Computed values

DFT (r2SCAN) predicts that vanadium molybdenum carbide (V₃Mo₃C₅) in Cm has a magnetization M of 0.00 μ_B/atom.